First-principles data

Calculations on the (0001) face of Sr3IrN3 [P63/m] (7.9 Å film) with PET-MAD-S 1.6 (machine-learned potential) yield a surface energy of 0.73 J m⁻².
With HSE06 hybrid DFT, we obtain for La3Pt2NiIn3 [P-62m] a cell volume per atom of 23.4 Å³ per atom.
Calculations on the point defect Al_Mg in MgRhCo2C [Pmmm] (1 in 6) with r2SCAN meta-GGA yield a near-Fermi-level density of states (DOS, window half-width ≈ 0.4 eV) of 0.508 states/eV per atom, a near-EF spin polarization of -8.17 %, a net spin magnetisation per cell of 13.16 μB and a largest local spin magnetic moment μ_spin of 1.355 μB.
Calculations on Ca3GaN [Pm-3m] with r2SCAN meta-GGA yield a near-Fermi-level density of states (DOS, window half-width ≈ 0.4 eV) of 0.636 states/eV per atom.
Calculations on W2Mo [I4/mmm] with DFT (PBEsol) yield a cell volume per atom of 15.6 Å³ per atom.
Calculations on the (010) surface of BiMnSe3 [P21/m] (12.7 Å film) with DFT (PBEsol) yield a computed band gap of 0.00 eV.
With DFT-LDA, we obtain for Si substituting for Pt in NiAs-type PtSn [P63/mmc] (1 in 16) (remark: doubtful: it includes the strain energy of another functional's geometry) a substitutional energy of 1.94 eV.
Calculations on the (11-20) face of Mg2Pd3Sn2 [R3m] (11.2 Å film) with optPBE-vdW (remark: doubtful: it includes the strain energy of another functional's geometry) yield a surface energy of 0.96 J m⁻².
Calculations on I substituting for Se in Ba4BiSe2 [I41/amd] (1 in 8) with HSE06 hybrid DFT yield a substitutional energy of 1.47 eV.
With DFT (PBEsol), we obtain for the (11-20) surface of HgZn2Se2Te [P3m1] (6.3 Å film) a conduction band minimum below the vacuum level of 4.11 eV.
With WC, we obtain for the (11-20) surface of HgGeSe [P3m1] (9.8 Å film) a conduction band minimum below the vacuum level of 3.89 eV.
With DFT (PBEsol), we obtain for the point defect Cu_Al in B20 PtAl [P213] (1 in 16) a substitutional energy of 2.06 eV.
With r2SCAN meta-GGA, we obtain for the (0 0 1) face of KInS [Cmcm] (9.0 Å film) a conduction band minimum below the vacuum level of 2.56 eV.
Calculations on ordered Mg0.6Hg0.4Se [I-4m2] with r2SCAN meta-GGA yield an electron band mass of 0.15 m_e.
Calculations on Br substituting for O (4-fold site) in orthorhombic LaTiO3 [Pnma] (1 in 24) with MACE-MPA-0 (machine-learned potential) yield a substitutional energy of 6.11 eV.
Calculations on fergusonite TbTaO4 with SevenNet-l3i5 (machine-learned potential) yield a cell volume per atom of 12.7 Å³ per atom.
Calculations on the (1 0 0) face of Mg4CuZn [I422] (16.4 Å film) with HSE06 hybrid DFT yield a vacuum work function of 3.49 eV.
Calculations on the point defect V_Pt⁰ (4-fold site) in La2Pt3AgGe4 [P-4m2] (30-atom cell) with DFT (PBEsol) yield a near-Fermi-level density of states (DOS, window half-width ≈ 0.4 eV) of 0.443 states/eV per atom.
Calculations on Ta substituting for V in L10 VIr [P4/mmm] (1 in 16) with r²SCAN+SOC (remark: doubtful: it includes the strain energy of another functional's geometry) yield a substitutional energy of -0.26 eV.
Calculations on the point defect V_N⁰ in CdIn2GeN4 [I-42m] (32-atom cell, from the pure elements) with PET-OMat-S (machine-learned potential) yield a formation energy of 1.24 eV.
With DFT (PBEsol), we obtain for a (10-10) film of IrPt2 (about 12 Å thick ({211} on the underlying cubic axes), with Ni for the outermost Pt) a net spin moment of 0.18 Bohr magnetons per atom.
Calculations on the point defect V_Ga⁰ (next to 3 Al and 9 Ga) in AgGa3Al [P63mc] (40-atom cell) with r2SCAN meta-GGA yield an avg. 1NN radial relaxation around the defect (+ outward, − inward) of -0.082 Å and a maximum atomic displacement in the host lattice of 0.285 Å.
Calculations on the point defect Zn_Au (site 1 of 3) in Y4PtAu3 [Pmm2] (1 in 12) with SG4 (remark: doubtful: it includes the strain energy of another functional's geometry) yield a substitutional energy of 1.03 eV.
Calculations on V4CoOs3 [Im-3m] with DFT-LDA yield a speed of sound (shear waves, polycrystal) of 2.794 km s⁻¹ and a θD from the mean sound velocity of 400.4 K.